Calculated properties

[r²SCAN+rVV10] CoI3 (space group C2/m, no. 12), ultrathin sheet, number of layers: 1: electron affinity = 4.60 eV
[GGA-PBEsol] BaCd (110) surface (space group Pm-3m, no. 221), 5.9 Å thin film: density of states within about 0.2 eV of the Fermi energy = 1.255 states/eV per atom
[mBEEF] Ti2Ir2SiGe (space group P-6m2, no. 187): enthalpy of formation = -0.84 eV/atom
[SevenNet-l3i5 (machine-learned potential)] SrFe2P4 (space group I4/mmm, no. 139), As dopant on a P site (As_{P}), substituted fraction x = 1/16: ΔE_sub = 0.65 eV
[rev-vdW-DF2] PtNiAl3 (space group P3m1, no. 156): density of states within about 0.4 eV of the Fermi energy = 0.240 states/eV per atom
[GGA-PBEsol] ZrBrCl, neutral Cl on the Br site (Cl_{Br}) in a sheet, simulation box of 36 atoms (remark: doubtful): electron affinity = 3.04 eV
[DFT-LDA] HfTiMoPd (space group P4mm, no. 99): density of states within about 0.4 eV of the Fermi energy = 0.726 states/eV per atom
[MACE-MPA-0 (machine-learned potential)] La3Co2Ga3 (010) surface (space group C2/m, no. 12), 8.7 Å thin film: γ_surf = 1.23 J/m^2